1. MgAg6Sn(100) surface (space group #25): r²SCAN E_vac − E_F 4.35 eV
2. Mg2VN3 (space group #36): HSE calculated smallest valence-to-conduction band separation at the same k-point 3.43 eV
3. defect chalcopyrite ZnGa2Te4 (space group #82): r²SCAN optical permittivity ε_opt 9.07
4. Sc5SbSe5 (space group #8), spin-orbit: if heavy: Ziman's formula (on r2SCAN's electron-phonon coupling, with PBEsol's spin-orbit correction) d ln ρ_e-ph/dT at T = 300 K (r2SCAN, SOC-corrected where applicable) 0.369 % per K
5. pyrochlore La2Hf2O7(331) surface: r2SCAN+rVV10 γ_surf 1.54 J/m²
6. TaMoTe4 (space group #31): r2SCAN+rVV10 formation energy per atom -0.36 eV per atom
7. Cu3ZnV4O14 (space group #1): HSE (remark: without scattering by spins) BTE-calculated a-axis lattice thermal conductivity κ_L at T = 300 K at the HSE06 level 1.72 W m-1 K-1, BTE-calculated LTC along the b axis at 300 K using HSE06 1.66 W m-1 K-1, lattice thermal conductivity along the c axis at 300 K (BTE, HSE06) 2.32 W m-1 K-1, average isotopically pure lattice thermal conductivity at 300 K (BTE, HSE06) 1.80 W m-1 K-1, highest principal lattice thermal conductivity at 300 K from the Peierls–Boltzmann equation with the HSE06 hybrid functional 2.34 W m-1 K-1
8. TbFe6Al6 (space group Immm): r2SCAN+DMFT at 600 K with a fixed double counting, paramagnetic, with an assumed rate for phonons DMFT resistivity at 600 K 138 uOhm cm, thermopower S (DMFT, PM phase, 600 K) 1 μV/K